According to r²SCAN with HSE06 band edges, nitrogen on the silicon site in orthorhombic beryllium silicon nitride [Pna21] has a number of unpaired electrons (q = +1) of 0.00, a number of unpaired electrons (q = 0) of 1, a number of unpaired electrons (q = -1) of 0.00, a number of unpaired electrons (q = -2) of 1 and a number of unpaired electrons (q = -3) of 0.00.
According to r²SCAN with HSE06 band edges, Cl on O's site in Mo2O4(P2O7) [Pnma] (site 4c at 0.05 0.25 0.08) has a number of unpaired electrons (q = +1) of 0.00 and a number of unpaired electrons (q = 0) of 1.
According to r²SCAN with HSE06 band edges, a vacancy on the iridium sublattice in Ti2RhIrAs2 [Pm] (Wyckoff site 1b, x = 0.69, y = 0.5, z = 0.56) has a number of unpaired electrons (q = +1) of 0.00 and a number of unpaired electrons (q = 0) of 1.
At the r²SCAN with HSE06 band edges level, Br vacancy in LiSr2(CN2)Br3 [Fd-3m] shows a number of unpaired electrons (q = +1) of 0.00, a number of unpaired electrons (q = 0) of 1 and a number of unpaired electrons (q = -1) of 0.00.
At the r²SCAN with HSE06 band edges level, a substitutional lithium impurity at the magnesium site in Mg3ZnS4 [P-43m] shows a number of unpaired electrons (q = +1) of 0.00, a number of unpaired electrons (q = 0) of 1 and a number of unpaired electrons (q = -1) of 0.00.
At the r²SCAN+rVV10 with HSE06 band edges level, a substitutional lanthanum impurity at the barium site in Ba2TiS4 [Pnma] (multiplicity 4, Wyckoff letter c, fractional position 0.02, 0.25, 0.17) (remark: further charges may be stable) shows a number of unpaired electrons (q = +1) of 0.00 and a number of unpaired electrons (q = 0) of 1.
At the r²SCAN with HSE06 band edges level, Al on Si's site in BaSi(PO4)2 [C2/m] (remark: further charges may be stable) shows a number of unpaired electrons (q = 0) of 1 and a number of unpaired electrons (q = -1) of 0.00.
According to r²SCAN with HSE06 band edges, a substitutional nitrogen impurity at the oxygen site in high-temperature barium metasilicate (4a site at (0.18, 0.28, 0.54)) has a number of unpaired electrons (q = +1) of 0.00, a number of unpaired electrons (q = 0) of 1 and a number of unpaired electrons (q = -1) of 0.00.
According to r²SCAN with HSE06 band edges, W on Ta's site in Li4Ta3NbO12 [R3] (site 3a at 0 0 0.39) has a number of unpaired electrons (q = +1) of 0.00, a number of unpaired electrons (q = 0) of 1, a number of unpaired electrons (q = -1) of 2 and a number of unpaired electrons (q = -2) of 3.
According to r²SCAN+rVV10 with HSE06 band edges, a vacancy on the cesium sublattice in CsTbZnSe3 [Cmcm] (remark: further charges may be stable) has a number of unpaired electrons (q = 0) of 1 and a number of unpaired electrons (q = -1) of 0.00.
At the r²SCAN with HSE06 band edges level, interstitial As in CaCuAs [P63/mmc] (remark: further charges may be stable) shows a number of unpaired electrons (q = -1) of 0.00 and a number of unpaired electrons (q = -2) of 1.
According to r²SCAN+rVV10 with HSE06 band edges, interstitial selenium in Ba2SiSe4 [P21/m] has a number of unpaired electrons (q = +2) of 0.00, a number of unpaired electrons (q = +1) of 1, a number of unpaired electrons (q = 0) of 0.00 and a number of unpaired electrons (q = -2) of 0.00.
According to r²SCAN with HSE06 band edges, interstitial oxygen in orthorhombic Y2TiO5 [Pnma] has a number of unpaired electrons (q = +1) of 1, a number of unpaired electrons (q = 0) of 0.00 and a number of unpaired electrons (q = -2) of 0.00.
At the r²SCAN with HSE06 band edges level, Fe on Y's site in YAG (Y3Al5O12) [Ia-3d] (remark: further charges may be stable) shows a number of unpaired electrons (q = +1) of 4, a number of unpaired electrons (q = 0) of 5 and a number of unpaired electrons (q = -1) of 4.
According to r²SCAN+rVV10 with HSE06 band edges, a substitutional bromine impurity at the sulfur site in 1T-platinum disulfide has a number of unpaired electrons (q = +1) of 0.00 and a number of unpaired electrons (q = 0) of 1.
At the r²SCAN with HSE06 band edges level, a substitutional nickel impurity at the magnesium site in MgZn3Se4 [I-42m] shows a number of unpaired electrons (q = +1) of 3, a number of unpaired electrons (q = 0) of 2 and a number of unpaired electrons (q = -1) of 1.
According to r²SCAN with HSE06 band edges, molybdenum in an interstitial position in cubic dysprosium oxide (remark: further charges may be stable) has a number of unpaired electrons (q = 0) of 0.00.
At the r²SCAN with HSE06 band edges level, a vacancy on the vanadium sublattice in wolframite-type indium vanadate (remark: further charges may be stable) shows a number of unpaired electrons (q = +3) of 2, a number of unpaired electrons (q = +2) of 1, a number of unpaired electrons (q = +1) of 0.00, a number of unpaired electrons (q = 0) of 1, a number of unpaired electrons (q = -1) of 0.00 and a number of unpaired electrons (q = -5) of 0.00.
At the r²SCAN+rVV10 with HSE06 band edges level, a substitutional manganese impurity at the tin site in ZnSnSbAs [Cc] (remark: further charges may be stable) shows a number of unpaired electrons (q = -1) of 4 and a number of unpaired electrons (q = -2) of 5.
At the r²SCAN with HSE06 band edges level, a substitutional iron impurity at the scandium site in double perovskite Ca2ScSbO6 (remark: further charges may be stable) shows a number of unpaired electrons (q = +2) of 3, a number of unpaired electrons (q = +1) of 4, a number of unpaired electrons (q = 0) of 5, a number of unpaired electrons (q = -1) of 4 and a number of unpaired electrons (q = -3) of 4.
According to r²SCAN with HSE06 band edges, a substitutional nitrogen impurity at the oxygen site in BiSb3O9 [P21/m] (4f position, fractional coordinates 0.27, 0.54, 0.47) has a number of unpaired electrons (q = +3) of 0.00, a number of unpaired electrons (q = +1) of 0.00, a number of unpaired electrons (q = 0) of 1 and a number of unpaired electrons (q = -1) of 0.00.
According to r²SCAN with HSE06 band edges, N on O's site in Li3NbO4 [I-43m] (site 8c at 0.11 0.11 0.11) (remark: further charges may be stable) has a number of unpaired electrons (q = +3) of 0.00, a number of unpaired electrons (q = +2) of 1, a number of unpaired electrons (q = 0) of 1 and a number of unpaired electrons (q = -1) of 0.00.
According to r²SCAN with HSE06 band edges, interstitial Mg in monoclinic ZrO2 [P21/c] (remark: further charges may be stable) has a number of unpaired electrons (q = +2) of 0.00 and a number of unpaired electrons (q = +1) of 1.
At the r²SCAN with HSE06 band edges level, a vacancy on the oxygen sublattice in zinc diselenite [Pbcn] (Wyckoff position 8d at (0.2, 0.21, 0.16)) (remark: further charges may be stable) shows a number of unpaired electrons (q = +2) of 0.00, a number of unpaired electrons (q = +1) of 1 and a number of unpaired electrons (q = 0) of 0.00.